First-principles data

At the WC level, Ba3Ca (space group Fm-3m) (remark: doubtful) shows an average vF of 1.940 10⁵ m/s.
According to HISS, AuBCa (space group P-6m2) (remark: doubtful) has an average vF of 6.929 10⁵ m/s.